r2SCAN+U gives FeHP2O7 (space group P21/c) a formation energy per atom of -2.14 eV/atom. r2SCAN+rVV10 predicts that orthorhombic RbH2SBr (space group Pmma, #51) has an in-plane electron effective mass of 0.48 mₑ, a conduction-band density-of-states effective mass of 0.46 mₑ, an effective density of states at the conduction band edge at 300 K of 7.8e+18 per cm³, an energy distance from the lowest conduction band to the next of 0.99 eV, an effective mass of a hole (m*_h) of 1.8 mₑ and an intralayer hole effective mass of 2.6 mₑ. DFT (r2SCAN) predicts that monoclinic HgAg2GeS4 (space group Pc, #7) has a Ge-site V_zz of 0.67 ×10²¹ V/m², an EFG asymmetry parameter η at the Ge site of 0.19, a magnitude of e²qQ/h at the Ge site of 3.19 MHz and a Ge NQR frequency ν_NQR (highest line) of 0.530 MHz. r2SCAN+rVV10 gives tetragonal Tl2AsCl5 (space group I4mm, #107) a convex hull distance ΔE_hull of 25 meV/atom, a cohesive energy per atom of 2.83 eV/atom, a ρ_calc of 4.85 g/cm^3 and a formation energy per atom including spin-orbit coupling of -0.996 eV/atom.